Task: estimate the DFT (r2SCAN) result for LaCuGa in C2/m, #12.
Answer: main component Vzz of the EFG tensor at La 6.52 ×10²¹ V/m², (Vxx − Vyy)/Vzz at the La site 0.18, La NQCC (absolute value) 32.5 MHz, highest nuclear quadrupole resonance frequency of lanthanum 6.94 MHz, main component Vzz of the EFG tensor at Cu 4.86 ×10²¹ V/m² and (Vxx − Vyy)/Vzz at the Cu site 0.24

Q: What does r2SCAN+rVV10 give for Rb₂Te in P6₃/mmc, #194?
A: The main component Vzz of the EFG tensor at Te is -1.32 ×10²¹ V/m² and the (Vxx − Vyy)/Vzz at the Te site is 0.00.